In-Ga-Zn oxide (amorphous, 2:1:1 metal atomic ratio), In atom (bonded to 6 O; to 5 O without the defect; 3.65 Å from the defect) at an O vacancy holding one H (charge -1; as H on metal; the missing O was bonded to 1 In, 1 Ga and 2 Zn; nearest metals In at 1.8 Å, Zn at 2.0 Å, Zn at 2.3 Å, Ga at 2.7 Å and Ga at 3.5 Å) by HSE06 on r²SCAN geometries (remark: such values missed their lab check, which had only other elements; a learned potential made the glass; it may ionize in a larger cell; metals trap two of the electrons, and in HSE06 such forms are almost never as stable as charge +1) -> ¹¹⁵In NQCC (C_Q) 201 MHz
In-Ga-Zn oxide (amorphous, 5:1:3 metal atomic ratio), In atom (with a share of the trapped electrons; neighbours O at 2.20, 2.22, 2.23 and 2.25 Å; nearest metal In at 2.91 Å; 1.82 Å from the defect) at an O vacancy holding one H (charge -1; as H on metal; the missing O was bonded to 2 In, 1 Ga and 1 Zn; nearest metals In at 1.8 Å, In at 1.9 Å, In at 2.7 Å, In at 3.3 Å and Ga at 3.6 Å) by r²SCAN (remark: such values missed their lab check, which had only other elements; a learned potential made the glass; it may ionize in a larger cell; metals trap two of the electrons, and in HSE06 such forms are almost never as stable as charge +1) -> ¹¹⁵In NQCC (C_Q) 237 MHz, η_Q 0.65
amorphous indium gallium oxide with an atomic In:Ga ratio of 1:1, In atom (bonded to 5 O at 2.06 to 2.27 Å), no defects, quench #4 by r²SCAN with semicore states (remark: such values missed their lab check, which had only other elements; a learned potential made the glass; the sign means little, as η is near 1) -> ¹¹⁵In NQCC (C_Q) -141 MHz
In-Ga-Zn oxide (amorphous, 5:1:6 metal atomic ratio), In atom (bonded to 4 O; to 5 O without the defect; 3.34 Å from the defect) at an O vacancy (charge 0; the missing O was bonded to 3 In; nearest metals In at 1.3 Å, In at 2.2 Å, In at 3.0 Å, Zn at 3.3 Å and In at 3.3 Å) by LAK on r²SCAN geometries (remark: such values missed their lab check, which had only other elements; a learned potential made the glass; includes a lasting rearrangement of the glass) -> ¹¹⁵In NQCC (C_Q) 217 MHz